DFT results

* V$_{2}$NbTa$_{4}$ (space group Cmmm): BLYP (remark: doubtful: it includes the strain energy of another functional's geometry) ΔH$_{mix}$ relative to Ta$_{4}$V$_{3}$ (P6/mmm) and Ta$_{4}$Nb$_{3}$ (P6/mmm) 0.292 meV/atom